bare Cu(111) slab, RuO4 adsorbed on a full inhibitor layer of pyrrole (bound by pyrrole → C4H4N* + ½ H2; 4.0 per nm²), 1.48 nm² cell | r²SCAN+rVV10 | minimum O(molecule)–Cu(surface) distance: 1.94 angstrom | h(Ru) of the precursor above the uppermost heavy atom of the unperturbed layer: -1.7 angstrom | adsorbate net charge from Bader analysis: -2.06 e